Calculated properties

- InGaAs2 (P3m1), (11-20) surface, 10.5 Å film: GGA-PBEsol (remark: doubtful: it includes the strain energy of another functional's geometry) surface energy γ 0.5 J m⁻²
- TiVGe4 (F222), (110) surface, 4.2 Å film: GGA-PBEsol surface energy γ 1.2 J m⁻²
- intermetallic CoCuAl(110) surface (F-43m, cubic), 7.7-Å-thick slab: GGA-PBEsol surface energy γ 0.9 J m⁻²
- WC-type tantalum nitride(11-20) surface, 8.8-Å-thick slab: LDA (remark: doubtful: it includes the strain energy of another functional's geometry) surface energy γ 3.9 J m⁻²